First-principles data

| Crystal | Symmetry | Method | Volume [Å³ per atom] |
|---|---|---|---|
| Ba2BiNbO6 | C2/m, No. 12 | GGA-PBEsol | 15.5 |